Computed values

beta′-As2Te3 (P21/m)
functional: r2SCAN+rVV10
hole mass along an axis tilted 22° from [101]: 0.19 m₀
hole effective mass along [10−1]: 0.41 m₀
mh* along b: 0.44 m₀
experimental value: As2Te3 (monoclinic, P21/c): hole mass 0.5 m_e (density-of-states)

Ac1 B4 Fe3 O12 (R32)
functional: r2SCAN+U
mean Bader basin volume V_Bader of Fe: 7.7 Å3
mean Bader basin volume V_Bader of Ac: 20.2 Å3
mean Bader basin volume V_Bader of B: 1.5 Å3
mean Bader basin volume V_Bader of O: 13.4 Å3

Ga1 Rh1 Ru1 Sn1 (F-43m)
functional: r2SCAN meta-GGA
Re(ε) at 633 nm: 6.4
ε2 at 633 nm: 20

Ga4 Ta2 Y1 (I4/mmm)
functional: r2SCAN meta-GGA
remark: metallic, and in good metals electrons carry most of the heat
electronic thermal conductivity LσT at 300 K (Wiedemann–Franz): 24 W/m-K
ratio of bulk modulus to shear modulus: 1.70
longitudinal wave speed cL: 4.97 km s⁻¹
shear wave velocity: 2.85 km s⁻¹
average speed of sound: 3.17 km s⁻¹
ΘD: 361 K
κL,min: 0.87 W/m-K

Ag1 Al4 Au3 Ca2 (P-4m2)
functional: r2SCAN meta-GGA
absorption cross section per unit volume of a small sphere in water from 400 to 700 nm: 26 μm²/μm³
absorption cross section per unit volume of a small sphere in water from 700 to 1350 nm: 4.1 μm²/μm³

Nb2 Rh1 Ti1 (P4mm)
functional: r2SCAN meta-GGA
incompressibility: 186 GPa

Mn2 Si6 V1 (C222)
functional: r2SCAN meta-GGA
worst-axis ρ0λ: 231 ×10⁻¹⁶ Ω m²

LaThNi2 (P21/m)
functional: r2SCAN meta-GGA
Th–Ni nearest-neighbor distance: 2.79 Å
closest Ni–Ni contact distance: 2.80 Å
La–Ni nearest-neighbor distance: 2.99 Å

C14H10ClN3S (P-1)
functional: r2SCAN+rVV10
incompressibility: 9 GPa

Al1 C2 Mn4 Si1 (P-6m2)
functional: r2SCAN meta-GGA
average Bader charge of Mn: 0.65 e
average Bader charge of Al: 0.39 e
average Bader charge of Si: -0.36 e
average Bader charge of C: -1.32 e

BaAgZn2 (R-3m)
functional: r2SCAN meta-GGA
modulus of rigidity (G): 11.2 GPa
modulus of elasticity in tension: 30.8 GPa
Poisson ratio: 0.38
mass density: 6.09 g/cm^3
bulk modulus: 41.9 GPa
universal anisotropy index (5G_V/GR + KV/KR − 6): 11

ordered Sr0.5Ca0.5SbAs (Pm)
functional: r2SCAN+rVV10
absorption cross section per unit volume of a small sphere in water from 400 to 700 nm: 18 μm²/μm³
absorption cross section per unit volume of a small sphere in water from 700 to 1350 nm: 3.4 μm²/μm³

Au6 Ge1 Zn1 (I4/mmm)
functional: r2SCAN meta-GGA
cell volume per atom: 17 Å^3/atom

Br5 Fr1 In4 (C2/m)
functional: r2SCAN+rVV10
formation energy per atom: -0.9 eV atom⁻¹

Co1 Mo1 Ti6 (I4/mmm)
functional: r2SCAN meta-GGA
main component Vzz of the EFG tensor at Mo: -1.03 ×10²¹ V/m²
ηQ(Mo): 0.00
magnitude of e²qQ/h at the Mo site: 0.548 MHz
maximum molybdenum nuclear quadrupole resonance (NQR) frequency: 0.164 MHz
main component Vzz of the EFG tensor at Co: -0.41 ×10²¹ V/m²
ηQ(Co): 0.00

Co1 Ni1 Sn1 Zn1 (F-43m)
functional: r2SCAN meta-GGA
cell volume per atom: 14 Å^3/atom